{"formula": "Ba₅Hg intermetallic", "sg": "C2/m, No. 12", "xc": "r2SCAN", "⟨d⟩ from the Hg site to its 8 NNs [Å]": 3.588}
{"formula": "Gd2HgPtAl8Ge4", "sg": "C2/m", "xc": "PBEsol", "⟨d⟩ from the Hg site to its 8 NNs [Å]": 2.645}
{"formula": "cesium mercury aluminum phosphide CsHgAlP₂", "sg": "C2/m, No. 12", "xc": "r2SCAN", "⟨d⟩ from the Hg site to its 8 NNs [Å]": 3.071}